First-principles data

* K4ThO4 (space group C2/m), V_{K}[0] (5-fold site), 27-atom cell: DFT-r2SCAN avg. 1NN radial relaxation around the defect (+ outward, − inward) 0.131 Å, maximum host-atom displacement Δr_max 0.189 Å
* CrTiTaC3 (space group Cm), V_{Ta}[0] (site 2 of 2), 24-atom cell: DFT-PBEsol avg. 1NN radial relaxation around the defect (+ outward, − inward) -0.016 Å, maximum host-atom displacement Δr_max 0.341 Å
* YAuSi (space group P63mc), V_{Au}[0], 24-atom cell: DFT-r2SCAN avg. 1NN radial relaxation around the defect (+ outward, − inward) -0.097 Å, maximum host-atom displacement Δr_max 0.109 Å
* Pd7AgSe2 (space group I4/mmm), V_{Pd}[0] (11-fold site), 30-atom cell: DFT-r2SCAN avg. 1NN radial relaxation around the defect (+ outward, − inward) -0.030 Å, maximum host-atom displacement Δr_max 0.208 Å
* Ba2SiSe5 (space group Cm), V_{Si}[0], 32-atom cell: DFT-HSE06 (remark: doubtful: the cell, or its vacuum, may be too small for this result) avg. 1NN radial relaxation around the defect (+ outward, − inward) 0.014 Å, maximum host-atom displacement Δr_max 1.174 Å
* PdF5 (space group C2/c), V_{F}[0] (site 2 of 3), 36-atom cell: r2SCAN+D3(BJ) avg. 1NN radial relaxation around the defect (+ outward, − inward) 0.070 Å, maximum host-atom displacement Δr_max 0.230 Å
* HfNb5C3N3 (space group P3m1), V_{N}[0] (site 1 of 3), 48-atom cell: DFT-r2SCAN avg. 1NN radial relaxation around the defect (+ outward, − inward) 0.003 Å, maximum host-atom displacement Δr_max 0.081 Å
* Sc8Te (space group P-62m), V_{Sc}[0] (11-fold site), 27-atom cell: DFT-r2SCAN avg. 1NN radial relaxation around the defect (+ outward, − inward) -0.043 Å, maximum host-atom displacement Δr_max 0.087 Å
* Cu2InAlS2Se2 (space group C2), neutral Cu vacancy (site 1 of 2), 32-atom cell: DFT-r2SCAN avg. 1NN radial relaxation around the defect (+ outward, − inward) -0.054 Å, maximum host-atom displacement Δr_max 0.107 Å
* ScPt2Zn (space group I4/mmm), V_{Sc}[0], 32-atom cell: DFT-r2SCAN avg. 1NN radial relaxation around the defect (+ outward, − inward) -0.072 Å, maximum host-atom displacement Δr_max 0.166 Å
* In6AlAs6Sb (space group R3m), neutral As vacancy (site 2 of 6), 42-atom cell: DFT-r2SCAN avg. 1NN radial relaxation around the defect (+ outward, − inward) -0.372 Å, maximum host-atom displacement Δr_max 0.450 Å
* NbRuNiAl (space group I-4m2), neutral Al-on-Ni antisite, 32-atom cell: DFT-r2SCAN avg. 1NN radial relaxation around the defect (+ outward, − inward) 0.033 Å, maximum host-atom displacement Δr_max 0.070 Å
* In6AsSb5 (space group P4mm), V_{In}[0] (next to 2 In and 4 Sb), 24-atom cell: DFT-PBEsol avg. 1NN radial relaxation around the defect (+ outward, − inward) -0.431 Å, maximum host-atom displacement Δr_max 1.169 Å
* BiSb2Te3 (space group P-3m1), neutral Te vacancy (next to 3 Sb), 48-atom cell: r2SCAN+D3(BJ) avg. 1NN radial relaxation around the defect (+ outward, − inward) -0.129 Å, maximum host-atom displacement Δr_max 0.164 Å
* YGa6AlN8 (space group P-42m), Al_{Ga}[0] (site 1 of 3), 32-atom cell: DFT-HSE06 avg. 1NN radial relaxation around the defect (+ outward, − inward) -0.050 Å, maximum host-atom displacement Δr_max 0.055 Å
* Ti2FeIr2CuAl2 (space group P-4m2), V_{Ti}[0], 32-atom cell: DFT-r2SCAN avg. 1NN radial relaxation around the defect (+ outward, − inward) -0.046 Å, maximum host-atom displacement Δr_max 0.288 Å
* Pd5Ag4 (space group I4/mmm), Ag_{Pd}[0] (next to 6 Ag and 6 Pd), 27-atom cell: DFT-r2SCAN avg. 1NN radial relaxation around the defect (+ outward, − inward) 0.010 Å, maximum host-atom displacement Δr_max 0.015 Å
* ZnGeN2 (space group R3m), neutral Ge vacancy, 28-atom cell: DFT-r2SCAN avg. 1NN radial relaxation around the defect (+ outward, − inward) 0.304 Å, maximum host-atom displacement Δr_max 0.431 Å
* Li4Cl3Br (space group Pm-3m), V_{Li}[0] (next to 6 Cl), 32-atom cell: DFT-PBEsol avg. 1NN radial relaxation around the defect (+ outward, − inward) 0.100 Å, maximum host-atom displacement Δr_max 0.102 Å
* Sn5Ge9Si2 (space group Cm), V_{Sn}[0] (site 5 of 5), 48-atom cell: DFT-r2SCAN avg. 1NN radial relaxation around the defect (+ outward, − inward) -0.474 Å, maximum host-atom displacement Δr_max 0.495 Å
* Co2N (dicobalt nitride) (space group Pbcn), V_{Co}[0], 24-atom cell: DFT-PBEsol avg. 1NN radial relaxation around the defect (+ outward, − inward) 0.064 Å, maximum host-atom displacement Δr_max 0.090 Å
* BaLaPd2As2 (space group P-3m1), neutral Ba vacancy, 24-atom cell: DFT-r2SCAN avg. 1NN radial relaxation around the defect (+ outward, − inward) -0.010 Å, maximum host-atom displacement Δr_max 0.047 Å
* TiNbWAl (space group F-43m), W_{Ti}[0], 32-atom cell: DFT-r2SCAN avg. 1NN radial relaxation around the defect (+ outward, − inward) -0.029 Å, maximum host-atom displacement Δr_max 0.047 Å
* VRh2Pt (space group Ama2), neutral Rh vacancy (next to 4 Pt, 4 Rh and 4 V), 32-atom cell: DFT-r2SCAN avg. 1NN radial relaxation around the defect (+ outward, − inward) -0.040 Å, maximum host-atom displacement Δr_max 0.079 Å
* RuNiCuAl3 (space group P3m1), V_{Cu}[0], 36-atom cell: DFT-r2SCAN avg. 1NN radial relaxation around the defect (+ outward, − inward) -0.044 Å, maximum host-atom displacement Δr_max 0.180 Å
* HfV3Ga2N2 (space group P3m1), neutral vanadium antisite on the hafnium site, 32-atom cell: DFT-r2SCAN avg. 1NN radial relaxation around the defect (+ outward, − inward) -0.043 Å, maximum host-atom displacement Δr_max 0.116 Å
* SrMnAsO6 (space group P312), V_{O}[0], 27-atom cell: DFT-r2SCAN avg. 1NN radial relaxation around the defect (+ outward, − inward) 0.290 Å, maximum host-atom displacement Δr_max 0.412 Å
* Ge10SiC (space group Cm), V_{Ge}[0] (site 8 of 10), 36-atom cell: DFT-r2SCAN avg. 1NN radial relaxation around the defect (+ outward, − inward) -0.432 Å, maximum host-atom displacement Δr_max 0.577 Å
* Zr3NbAl2C2 (space group P3m1), V_{Al}[0] (next to 6 Al, 3 Nb and 3 Zr), 32-atom cell: DFT-r2SCAN avg. 1NN radial relaxation around the defect (+ outward, − inward) -0.010 Å, maximum host-atom displacement Δr_max 0.086 Å
* Zr2Ti2CrN5 (space group I4/mmm), V_{Zr}[0], 50-atom cell: DFT-r2SCAN avg. 1NN radial relaxation around the defect (+ outward, − inward) 0.087 Å, maximum host-atom displacement Δr_max 0.142 Å
* Au (gold) (space group R-3m), V_{Au}[0], 27-atom cell: r2SCAN+D3(BJ) avg. 1NN radial relaxation around the defect (+ outward, − inward) -0.056 Å, maximum host-atom displacement Δr_max 0.061 Å
* Nb4AsP3 (space group Pm), V_{Nb}[0] (site 6 of 8), 32-atom cell: DFT-r2SCAN avg. 1NN radial relaxation around the defect (+ outward, − inward) -0.017 Å, maximum host-atom displacement Δr_max 0.130 Å